Simulation summary

We ran PBE0-D3(BJ)//ωB97X-D3(BJ) on the gas-phase dissociative ionization e⁻ + GaMe(iBu) → GaMe⁺ + iBu + 2 e⁻ (remark: not checked against measurements) and found that its reaction threshold energy from thermochemistry at 0 K is 9.04 eV.
When the reaction Al(CH3)2* + TiF4* → Al(CH3)2F* + TiF3* on Al-terminated Al3Ti(110) is calculated with rev-vdW-DF2 (remark: this method puts whole depositions too far uphill), the reaction energy E_rxn, non-interacting separate adsorbates is 0.45 eV.
We ran HSE06 (partly with r2SCAN force constants) + T-matrix and Boltzmann transport on P on N's site in beta-Si3N4 [P63/m] (6h N site, charge +1, 1 unpaired electron, no free-carrier scattering, 1e20 defects/cm³, averaged over directions) (remark: the same calculation in r2SCAN missed its lab check on dopants that give free carriers; leaves out scattering by the defect's spin or reorientation; this method makes the pure crystal's conductivity far too high) and found that its lattice thermal conductivity κL at 300 K in the mass-only approximation for defect scattering is 165 W m-1 K-1.
When water attack on cluster-modeled WO3 (WO2(OH)-OWO2OH) with W-O bond rupture in aqueous solution (model with 3 extra explicit waters, bond hydrolysis in pure water) is calculated with ωB97M-V/C-PCM//B3LYP-D4 (remark: this method missed its lab check; includes the metal's uptake of water; the metal may hold too few waters; forms with a further bridge, which can be much lower, were left out), the Gibbs free energy of the reactant complex relative to the separated reactants at 25 °C is -58.9 kJ/mol, the ΔG‡ (W–O cleavage, 25 °C, vs. separated reactants) is -3.5 kJ/mol and the free energy of the product complex with respect to the isolated reactants at 25 °C is -8.0 kJ/mol.
We ran DFT-r2SCAN on one added water molecule (whole or as two hydroxyls) in amorphous In-Ga oxide (In:Ga = 1:1) (at a site beside a void where it rests at charge 0 as two hydroxyls, with O bonded to In at 2.16 Å, In at 2.16 Å, Ga at 2.17 Å, and O bonded to Ga at 2.09 Å, In at 2.18 Å, Fermi level at the conduction band minimum, against water vapour) (remark: a learned potential made the glass; not checked against measurements, and a related check on crystals missed; without dispersion; one site in one model) and found that its ΔEf (charge 0) is -1.03 eV.
We ran r2SCAN on r2SCAN+rVV10 geometries on a Cl atom (in CH3Cl2Si; bonded to Si, and to Ir of the surface) of reacted SiMeCl3 (split into CH3Cl2Si (on Ir) and Cl (on Ir)) on bare Ir(111) surface (at a coverage of 0.98/nm²) (remark: other products may be lower) and found that its net Bader charge of the chlorine atom in the ground state is -0.63 e, its Cl Bader charge (core-hole state, incl. hole charge) is -0.06 e and its Bader electrons gained by the adsorbate upon core-hole creation (overestimates the charge transfer) is 0.66.
When wurtzite GaN with 33.3% Gd on the cation sublattice ((0001) film, 0% biaxial strain, one Ga32Gd16N48 SQS) is calculated with r2SCAN+rVV10, the density ρ is 6.978 g/cm3, the effective frequency of polar phonons polarized perpendicular to c is 471 cm^-1 and the effective polar phonon frequency (∥ c) is 398 cm^-1.
When V_O near an interface of HfO2/SiO2/Si(110) (0.9 Å from interface 2 (first SiO2/HfO2 interface), on the a-HfO2 side, 3 Hf in the site's coordination shell) is calculated with HISS (remark: one site in one model; a metastable level in HSE06; the same calculation in HSE06 missed its lab check), the (+1/0) charge transition level above the Si VBM is 0.85 eV.
We ran harmonic transition-state theory on rev-vdW-DF2 on the reaction CH3C(CH)C(CH2)CH3* → CH3C(CH)C(CH)CH3* + H* on Ru(10-11) (remark: this method missed its lab check on barriers) and found that its log10 of the forward rate coefficient in s⁻¹ at 200 °C is 10.6, its log10 of the forward rate coefficient in s⁻¹ at 300 °C is 11.0, its log10 of the forward rate coefficient in s⁻¹ at 400 °C is 11.3 and its log10 of the reverse rate coefficient in s⁻¹ per surface site at 300 °C, for unit coverages of the reacting species is 5.0.
We ran DFT-HSE06 on H interstitial in an Ru(0001)/amorphous Al2O3/Ru(0001) stack (1.1 Å from the outermost atomic plane of the electrode at interface 1, 10.5×10¹³ cm⁻²) (remark: one site in one model; run without spin; not checked against measurements) and found that its formation energy with EF at the electrode Fermi level, relative to H2 molecules is -0.73 eV.
When the transition state of the gas-phase ligand exchange MoF6 + AlCl3 → MoClF5 + AlCl2F (singlet path, step 1 of 2) is calculated with ωB97X-V, the imag. freq. (abs. value) is 80 cm^-1 and the sum of Hirshfeld charges on the atoms of the first reactant is 0.26 e.
We ran HSE06 ΔSCF on r2SCAN+rVV10 geometries on an O atom (bonded to C and Ti; accepting an H bond from O; one of 3 alike) of intact adsorbed Ti(OMe)4 on amorphous Al2O3 bearing 7.2 OH groups per square nanometer (at a coverage of 0.90/nm²) (remark: not checked against measurements; one small patch, and a learned potential made the glass; the surface is metastable, as it has a lower form) and found that its core-level O 1s binding-energy shift (relative to O bonded to C and Ti in gaseous Ti(OMe)4) is 0.19 eV.
We ran r2SCAN+rVV10 on a free-standing (110) slab of monoclinic (P21/c) HfO2 with 8 cation layers (uncapped, biaxial strain: +3%) (remark: not checked against measurements) and found that its layer-resolved ECoN averaged over both slab faces, cation layer 1 from the surface is 5.2, its layer-resolved ECoN averaged over both slab faces, cation layer 2 from the surface is 6.3, its layer-resolved ECoN averaged over both slab faces, cation layer 3 from the surface is 6.5 and its layer-resolved ECoN averaged over both slab faces, cation layer 4 from the surface is 6.6.
We ran r2SCAN+rVV10 on monoclinic (P21/c) ZrO2 with Ba on 9.38% of the cation sites and compensating vacancies on 4.69% of the O sites (stress-free, one quasi-random Zr29Ba3O61 cell) and found that its average Z*_Born(Ba) is 2.85 e, its average Z*_Born(Zr) is 5.24 e and its average Z*_Born(O) is -2.63 e.
We ran RPBE//r2SCAN+rVV10 on the reaction Si3H8(g) → SiH(SiH3)2* + H* (dissociative adsorption) at neighbouring atoms of two dimers in one row (bare Ge and bare Ge) on clean Si(001)-2×1 (2.36 nm² cell) (remark: r2SCAN+rVV10 missed its lab check on barriers; a state with two lone dangling bonds may have a lower, spin-polarized form) and found that its activation barrier from the adsorbed state is 0.56 eV, its apparent activation energy (TS relative to the separated reactants) is 0.79 eV, its reverse barrier height Eb,rev is 1.38 eV and its Ea,overall (largest energy increase from any state to a later one) is 0.79 eV.
We ran PBEsol on r2SCAN geometries on Al migration by the vacancy mechanism in TiTaN2 [I41/amd] (an ordered alloy, on N's site, paired with a vacancy of N) (remark: not checked against measurements) and found that its Eb(solute–vacancy), with Eb > 0 for attraction is 0.98 eV.
When the band of the symmetric C-H stretch of CH3 bonded to N (mixed with the C-H stretch of CH2 bonded to C and N; 3 modes per cell) at the reacting site after the step O-H* + Hf(NEtMe)4 → O-Hf(NEtMe)3* + HNEtMe on Ge(100)-(2×1):H,OH (one of each per dimer, OH at the same end of every dimer in a row) (computational cell 1.3 nm² in area) is calculated with rev-vdW-DF2 (remark: not checked against measurements; the product may have lower forms), the out-of-plane IR intensity per cell is 120 km/mol.
We ran PBE0-D3(BJ)//ωB97X-D3(BJ) on the reaction NBr3(g) + e⁻ → NBr2⁺(g) + Br(g) + 2e⁻ (remark: not checked against measurements) and found that its reaction threshold energy from thermochemistry at 0 K is 10.70 eV.
We ran one-shot HSE06 on r2SCAN+rVV10 orbitals and geometries on a free-standing (101) slab of polar orthorhombic (Pca21) ZrO2 with 8 cation layers (polar axis along c, 1×2 cell, OH⁻ added to the positive face and H⁺ to the negative face, 1 of each per 74 Å² cell) (remark: not checked against measurements; sensitive to the arrangement of H; the k-mesh can miss a band edge) and found that its ionisation potential at the positive polar surface is 6.20 eV, its IP on the negative side of the polarization is 7.03 eV, its electron affinity E_vac − EC on the side with positive bound polarization charge is 1.86 eV, its electron affinity χ of the negatively poled surface is 2.69 eV and its calculated bandgap (counting any surface states) is 4.34 eV.
We ran PBE0-D3(BJ)//ωB97X-D3(BJ) on the gas-phase dissociation PdCp(NH2) → Pd(NH2) + Cp (remark: not checked against measurements) and found that its D_0 is 2.22 eV.
We ran r2SCAN-D4//ωB97X-D3(BJ) on the gas-phase protolysis Si(CH3)3(N(CH3)2) + N2H4 → Si(CH3)2(N(CH3)2)(NHNH2) + CH4 (remark: the same calculation in ωB97M-V missed its lab check on activation energies) and found that its enthalpy barrier at 298 K with respect to the free reactants on the singlet potential energy surface is 174.3 kJ/mol.
We ran HISS on a-SiO2/a-InGaZnO4 interface with a nearby oxygen vacancy (a-InGaZnO4 side of interface 1, d = 6.4 Å) (remark: one site in one model; the glass itself may hold the carrier; a nearby site is lower; a lower state of another sort isn't counted; a lower structure may be missing; the same calculation in HSE06 missed its lab check) and found that its thermodynamic transition level ε(+2/0) relative to the valence band maximum of amorphous InGaZnO4 is 3.24 eV.
We ran DFT-r2SCAN on a Zn atom (bonded to 4 O; 2.75 Å from the defect) at interstitial H (charge -1; as a hydroxyl; nearest metals Ga at 2.4 Å, In at 2.6 Å, Ga at 2.7 Å, Zn at 2.8 Å and In at 3.3 Å) in glassy InGaZnO4 (remark: such values missed their lab check; a learned potential made the glass; it may ionize in a larger cell; metals trap two of the electrons, and in HSE06 such forms are almost never as stable as charge +1) and found that its ⁶⁷Zn quadrupolar coupling constant C_Q is 22.6 MHz and its asymmetry parameter of the nuclear quadrupole interaction is 0.80.
When gaseous Al(N(CH3)2)(C2H5)2 (10 Pa in 100 Pa N2) is calculated with unimolecular rate theory on ωB97M(2)//PBE0-D3(BJ) (remark: the same calculation in ωB97M-V missed its lab check on main-group rates), the base-10 logarithm of the total one-step unimolecular dissociation rate in s⁻¹ at 100 °C is -10.3, the base-10 logarithm of the total one-step unimolecular dissociation rate in s⁻¹ at 200 °C is -5.3, the base-10 logarithm of the total one-step unimolecular dissociation rate in s⁻¹ at 300 °C is -2.1, the base-10 logarithm of the total one-step unimolecular dissociation rate in s⁻¹ at 400 °C is 0.2 and the thermal decomposition temperature, defined by k = 0.01 s⁻¹ for total one-step unimolecular decomposition is 305 °C.
We ran r2SCAN+rVV10 + transition-state theory with a kT/h prefactor on near-interface regular Ga–O bond, a-Al2O3 on a-In3GaZn2O8 (0.4 Å into the amorphous Al2O3 from interface 1, total charge 0, reaction: Ga-O + H2 → Ga-H + H-O) (remark: one path at one site in one model; not checked against measurements) and found that its order of magnitude, log10(k/s⁻¹), of the forward rate with zero-point vibrational energy correction at 125 °C is -4.8 and its order of magnitude, log10(k/s⁻¹), of the forward rate with zero-point vibrational energy correction at 400 °C is 2.7.
We ran transition-state theory on r2SCAN+rVV10 on the reaction OH* + triazole → C2H2N3* + H2O (triazole = 1,2,4-triazole) on amorphous SiO2 surface bearing 4.1 OH groups per nm² (1.45 nm² slab cell, gas phase at 10 Pa) (remark: not checked against measurements; one patch of a glass that a learned potential made; the slab has a lower form) and found that its Ea for desorption of the gaseous product (Arrhenius, 250 °C) is 0.63 eV, its log10 of the pre-exponential of the product desorption step in s⁻¹ at 250 °C is 15.3 and its base-10 logarithm of the product desorption rate constant in s⁻¹ at 250 °C is 9.3.
We ran PW6B95-D3(BJ)//ωB97X-D3(BJ) on the gas-phase silylation GeH4 + Si2H6 → GeH3SiH3 + SiH4 (remark: not checked against measurements) and found that its molar reaction enthalpy ΔrH at T = 298 K is -13.5 kJ/mol.
We ran scalar-relativistic r2SCAN on an isolated pair of neutral He and Mg atoms (lowest electronic state found, spin-unrestricted) and found that its twice the total spin projection (2S_z) at 1.2 Å is 0.00, its twice the total spin projection (2S_z) at 1.3 Å is 0.00, its twice the total spin projection (2S_z) at 1.4 Å is 0.00, its twice the total spin projection (2S_z) at 1.5 Å is 0.00, its twice the total spin projection (2S_z) at 1.6 Å is 0.00 and its twice the total spin projection (2S_z) at 1.8 Å is 0.00.
When a surface Si atom (bonded to 3 Co and 3 Si, and to F of the adsorbate; level with the adsorbate-free surface's top heavy atom) beside reacted BF3 (split into BF2 (on Co) and F (on Si)) on clean Si-Co-Si trilayer-terminated CoSi2(111) (at a coverage of 0.91/nm²) is calculated with r2SCAN+rVV10 (remark: other products may be lower), the min. Si-Co bond distance is 2.31 Å, the longest Si–Co bond length is 2.32 Å, the lower end of the Si–Si bond-length range is 2.58 Å, the maximum Si–Si bond length is 2.59 Å and the Si–F(ads) bond length is 1.61 Å.
When an N atom (bonded to 2 C and Sn, and to Mo of the surface; one of 2 alike) of intact adsorbed Sn(NMe2)4 on Mo(110)-(2×1)-O (θ = 1/2, 3-fold hollow sites) (at a coverage of 0.89/nm²) is calculated with PBEsol ΔSCF on r2SCAN+rVV10 geometries (remark: its lab check passed, but had no case like this), the N 1s core-level binding energy relative to EF (calibrated against one experimental peak) is 398.60 eV.
When the gas-phase dissociation IrF3(NH2)⁺ → IrF2(NH2) + F⁺ is calculated with ωB97M-V//ωB97X-D3(BJ) (remark: not checked against measurements; a ground state's spin is unsure; spin-contaminated), the dissociation energy D_0 is 10.66 eV.
We ran HSE06-D3(BJ)//r2SCAN+rVV10 on the etch step Cl2(g) → Cl (held as an anion, near the surface but with no covalent bond to it) + Cl (on a further Si and a further Si), with the surface's Si-Si parted (the first reaction of Cl2 near the Si-Si back bond of (*Si)2SiCl2; once the site has reacted with 1 HCl) on Si(100)-(2×1) slab fully H-capped at the dimers, one H per dimer atom (periodic surface cell, 1.18 nm² in area) (remark: r2SCAN+rVV10 missed its lab check on barriers; a lower path may exist; another bond may react more easily) and found that its intrinsic activation energy (relative to the adsorbed reactant) is 0.59 eV, its energy of the transition state relative to the isolated reactants is 0.28 eV, its transition-state energy relative to the final state, ETS − EFS is 1.64 eV and its Ea,overall (largest rise from any state to a later one) is 0.59 eV.